Computed values

1. hexagonal La2O3 [P-3m1], N on O's site next to N on O's site, charge +1, spin 1/2, on the O site with 6 La at a mean 2.73 Å and the O site with 4 La at a mean 2.39 Å, about Cs symmetry, nucleus: La with 6 O at 2.33 to 2.86 Å and 2 N at 2.50 to 2.94 Å, 2.94 Å from the atom with the most spin: r2SCAN on HSE06 geometries (remark: this charge is never the stable one; the isotropic part lacks core polarization) A_iso(¹³⁹La) 31.2 MHz, ¹³⁹La dipolar hyperfine term A_dip (A∥ = A_iso + 2A_dip) 14.6 MHz